Calculated properties

Compound; Symmetry; Theory; Result
Sc₆Ti₂O₁₃; Amm2; r²SCAN; "calculated density 3.57 g/cc; E_hull (compound itself excluded from the hull) 10 meV atom⁻¹; cohesive energy (E_coh) 7.04 eV per atom"
HfPd₂; P6₂22; r²SCAN; "calculated density 12.94 g/cc; E_hull (compound itself excluded from the hull) 54 meV atom⁻¹; cohesive energy (E_coh) 5.63 eV per atom; DOS(EF) 0.62 per eV per atom"
AgMgHgAlO4; P2/m; r2SCAN+rVV10; "calculated density 7.49 g/cc; E_hull (compound itself excluded from the hull) 15 meV atom⁻¹; cohesive energy (E_coh) 4.57 eV per atom"
WRh2; Pnma; r²SCAN; "calculated density 15.10 g/cc; E_hull (compound itself excluded from the hull) -16 meV atom⁻¹; cohesive energy (E_coh) 6.55 eV per atom; DOS(EF) 0.49 per eV per atom"
Na₃SbTe₃; R3c; r2SCAN+rVV10; "calculated density 4.43 g/cc; E_hull (compound itself excluded from the hull) 12 meV atom⁻¹; cohesive energy (E_coh) 2.72 eV per atom"
Sr₂LaAlGe₂O₉; P3m1; r²SCAN; "calculated density 6.35 g/cc; E_hull (compound itself excluded from the hull) 44 meV atom⁻¹; cohesive energy (E_coh) 5.81 eV per atom"
CuBe₂BS₄; P4̄2m; r²SCAN; "calculated density 3.20 g/cc; E_hull (compound itself excluded from the hull) 68 meV atom⁻¹; cohesive energy (E_coh) 4.45 eV per atom"
Pt7Al3O6; P3m1; r²SCAN; "calculated density 13.50 g/cc; E_hull (compound itself excluded from the hull) 41 meV atom⁻¹; DOS(EF) 0.40 per eV per atom"
FeGa₂Al; P4₂/mnm; r²SCAN; "calculated density 5.98 g/cc; E_hull (compound itself excluded from the hull) 34 meV atom⁻¹; cohesive energy (E_coh) 3.60 eV per atom"
BaPd4Sb3; Cmcm; r²SCAN; "calculated density 8.04 g/cc; E_hull (compound itself excluded from the hull) 52 meV atom⁻¹; cohesive energy (E_coh) 3.92 eV per atom; DOS(EF) 0.40 per eV per atom"
Sn₈Si₄TeSe₅S₁₀; P1; r2SCAN+rVV10; "calculated density 4.32 g/cc; E_hull (compound itself excluded from the hull) 42 meV atom⁻¹; cohesive energy (E_coh) 3.90 eV per atom"
Li₂HfMoO₆; R3; r2SCAN+U; "calculated density 6.02 g/cc; E_hull (compound itself excluded from the hull) 89 meV atom⁻¹"
TiSnO₄; Pc; r²SCAN; "calculated density 5.67 g/cc; E_hull (compound itself excluded from the hull) 20 meV atom⁻¹; cohesive energy (E_coh) 5.80 eV per atom"
In2SnO5; Cmcm; r²SCAN; "calculated density 6.29 g/cc; E_hull (compound itself excluded from the hull) 58 meV atom⁻¹; cohesive energy (E_coh) 4.58 eV per atom"
Tb₅Fe₁₂As₇; P4/mmm; r²SCAN; "calculated density 7.73 g/cc; E_hull (compound itself excluded from the hull) 25 meV atom⁻¹; DOS(EF) 0.36 per eV per atom"
SbBrF2; Pca21; r²SCAN; "calculated density 4.23 g/cc; E_hull (compound itself excluded from the hull) 27 meV atom⁻¹; cohesive energy (E_coh) 3.24 eV per atom"